First-principles data

Task: estimate the DFT-PBE result for a (001)-oriented perovskite LaScO$_{3}$ surface (film thickness 8.5 Å) (remark: doubtful: it includes the strain energy of another functional's geometry).
Answer: surface energy per unit area 1.06 J m-2

Task: estimate the DFT-PBEsol result for a (001)-oriented monoclinic RbFeS$_{2}$ surface (No. 15) (film thickness 9.5 Å).
Answer: surface energy per unit area 0.55 J m-2

Task: estimate the PBE+D4 result for a (110)-oriented B2 KCl surface (film thickness 10.8 Å) (remark: doubtful: it includes the strain energy of another functional's geometry).
Answer: surface energy per unit area 0.25 J m-2
As measured, KCl (Fm-3m) has a mean surface energy of 0.11 J/m² (298 K).

Q: What does DFT-PBEsol give for a (11$\bar{2}$0)-oriented rhombohedral RbCd$_{4}$As$_{3}$ surface (No. 166) (film thickness 4.5 Å)?
A: The surface energy per unit area is 0.41 J m-2.

Task: estimate the WC result for a (100)-oriented tetragonal ZrO$_{2}$ surface (film thickness 9.1 Å) (remark: doubtful: it includes the strain energy of another functional's geometry).
Answer: surface energy per unit area 1.59 J m-2
In the lab, ZrO2 (tetragonal, P42/nmc) shows a mean surface energy of 0.9 J/m² (powder, nanostructure, surface enthalpy, nanocrystalline, area from XRD crystallite size, oxide melt solution calorimetry).

Q: What does DFT-PBE give for a (110)-oriented tetragonal CoNi$_{2}$Cu surface (No. 99) (film thickness 5.3 Å)?
A: The surface energy per unit area is 2.12 J m-2.

Q: What does DFT-PBE give for the (010) surface of PtPdSi2 (Pmc21) (6.1 Å film)?
A: The surface energy per unit area is 1.83 J m-2.

Q: What does SevenNet-l3i5 (machine-learned potential) give for a (001)-oriented monoclinic RuNiGe$_{2}$ surface (No. 4) (film thickness 14.2 Å)?
A: The surface energy per unit area is 1.48 J m-2.

Task: estimate the DFT-PBE result for a (10$\bar{1}$0)-oriented hexagonal Hf$_{5}$ZrN$_{6}$ surface (No. 189) (film thickness 9.5 Å).
Answer: surface energy per unit area 2.52 J m-2

Task: estimate the DFT-PBE result for a (11$\bar{2}$0)-oriented rhombohedral GaAl$_{4}$P$_{3}$Sb$_{2}$ surface (No. 160) (film thickness 6.1 Å) (remark: doubtful: it includes the strain energy of another functional's geometry).
Answer: surface energy per unit area 0.62 J m-2

Task: estimate the DFT (LDA) result for a (001)-oriented monoclinic HfTiSi$_{4}$ surface (No. 12) (film thickness 12.8 Å) (remark: doubtful: it includes the strain energy of another functional's geometry).
Answer: surface energy per unit area 1.87 J m-2

Q: What does DFT-r2SCAN give for a (100)-oriented tetragonal AlSb surface (No. 119) (film thickness 13.7 Å) (remark: doubtful: it includes the strain energy of another functional's geometry)?
A: The surface energy per unit area is 0.49 J m-2.